| Crystal | Space group | Method | Result | experimental value |
|---|---|---|---|---|
| Sr7Sb3N2 | I4/mmm | r2SCAN+rVV10 | spectral reflectance R(λ) at 450 nm 30 %; spectral reflectance R(λ) at 550 nm 25 %; spectral reflectance R(λ) at 633 nm 21 %; spectral reflectance R(λ) at 650 nm 20 % | - |
| ZnCO3 (zinc(II) carbonate) | Pnma | r2SCAN | NN C–O separation 1.28 Å; NN Zn–O separation 2.07 Å | - |
| WCrBiO6 | P42nm | r2SCAN+U | bismuth electric field gradient (Vzz) -13.0 ×10²¹ V/m²; quadrupole asymmetry parameter for bismuth 0.76; magnitude of e²qQ/h at the Bi site 132 MHz; highest Bi NQR frequency 21.0 MHz; chromium electric field gradient (Vzz) -1.65 ×10²¹ V/m²; quadrupole asymmetry parameter for chromium 0.46 | - |
| BaCr10S16 | P-1 | r2SCAN | stiffness coefficient c45 0.1 GPa; stiffness coefficient c46 0.1 GPa; stiffness coefficient c56 -9.8 GPa | - |
| PbO2 (plumbic oxide) | C2/m | r2SCAN | shear elastic modulus 29.7 GPa; Young's modulus of elasticity 77.9 GPa; Poisson's ratio (μ) 0.31; density ρ 9.01 g/cc; bulk modulus (K) 39.4 GPa; universal anisotropy index (5G_V/GR + KV/KR − 6) 4.8 | PbO2 (III): bulk modulus 223 GPa; PbO2 (P42/mnm): density 9.4 g/cm³ (298 K) |
| GaNb3P6O24 | R3 | r2SCAN | effective mass of holes in the a–b plane 11 m₀; hole eff. mass (c direction) 8.7 m₀ | - |
| BiAu6PtBa2 | C2/m | r2SCAN | ρλ product along the least favorable axis 43.7 ×10⁻¹⁶ Ω m² | - |
| Sn4AgIr3Ca2 | P-4m2 | r2SCAN | DOS at the Fermi level 0.55 per eV per atom | - |